r²SCAN+rVV10 predicts that the reaction O-H* + MoO2Cl2 → O-MoO2Cl* + HCl at a full inhibitor layer of bis(dimethylamino)dimethylsilane (bound by SiMe2(NMe2)2 + H* → SiC4H12N* + C2H7N; 2.1 per nm²) on amorphous SiO2 with 4.1 OH per nm² (1.45 nm² cell) (remark: not checked against measurements; one patch of a glass that a learned potential made; the slab has a lower form) has an apparent activation energy relative to the separated reactants of -0.05 eV, a reaction barrier from the adsorbed state of 0.85 eV, a reaction energy with the products still adsorbed, referenced to the separated reactants of -0.27 eV and an overall energy change of reaction from isolated reactants to isolated products of 0.03 eV.

optB88-vdW//r²SCAN+rVV10 gives the reaction [C4H10O3P]H* + Hf(OtBu)4 → [C4H10O3P]Hf(OtBu)3* + tBuOH (Hf(OtBu)4 = tetrakis(tert-butoxo)hafnium) at a full inhibitor layer of butylphosphonic acid (bound by BuPO3H2 → PC4H10O3* + ½ H2; 5.7 per nm²) on clean ruthenium (0001) surface (1.57 nm² cell) (remark: not checked against measurements; from a constrained structure, not a true saddle; its electronic state is in doubt; the reference layer relaxed to a lower form) an apparent activation energy relative to the separated reactants of 3.92 eV and a reaction barrier from the adsorbed state of 5.02 eV.

HSE06-D3(BJ)//r²SCAN+rVV10 predicts that the reaction O-H* + Hf(OtBu)4 → O-Hf(OtBu)3* + tBuOH (Hf(OtBu)4 = tetrakis(tert-butoxo)hafnium) at a full inhibitor layer of trimethoxy(propyl)silane (bound by Si(nPr)(OMe)3 + H* → SiC5H13O2* + CH4O; 2.5 per nm²), less one molecule per cell, on non-crystalline HfO2 with 6.7 surface OH groups per square nanometer (1.19 nm² cell) (remark: not checked against measurements; from a constrained structure, not a true saddle; one patch of a glass that a learned potential made; the top may be a constrained point on the way into the layer) has an apparent activation energy relative to the separated reactants of 0.09 eV and a shift of the transition-state energy by the inhibitor, inhibited less uninhibited surface, each at its best site of 2.23 eV.

HSE06-D3(BJ)//r²SCAN+rVV10 predicts that the reaction [CH3O3S]* + HfCl4 → Cl* + [CH3O3S]HfCl3 at a full inhibitor layer of methanesulfonic acid (bound by MeSO3H + NH2* → CH3SO3* + NH3; 3.4 per nm²), less one molecule per cell, on amorphous Si3N4 with 4.3×10¹⁴ cm⁻² NH2 and 4.3×10¹⁴ cm⁻² NH (1.16 nm² cell) (remark: not checked against measurements; its edge-sharing tetrahedra may be unusually reactive; one patch of a glass that a learned potential made; the slab has a lower form) has an apparent activation energy relative to the separated reactants of 0.58 eV, a reaction barrier from the adsorbed state of 1.92 eV, a reaction energy with the products still adsorbed, referenced to the separated reactants of 0.16 eV and an overall energy change of reaction from isolated reactants to isolated products of 0.49 eV.

rev-vdW-DF2//r²SCAN+rVV10 predicts that the reaction [C4H10O3P]* + Mo(CO)6 → [C4H10O3P]Mo(CO)5* + CO at a full inhibitor layer of butylphosphonic acid (bound by BuPO3H2 → PC4H10O3* + ½ H2; 5.4 per nm²), less one molecule per cell, on bare W(110) (1.48 nm² cell) (remark: not checked against measurements; a higher saddle may lie on the way; from a constrained structure, not a true saddle; the reference layer relaxed to a lower form) has an apparent activation energy relative to the separated reactants of 1.54 eV and a reaction barrier from the adsorbed state of 1.98 eV.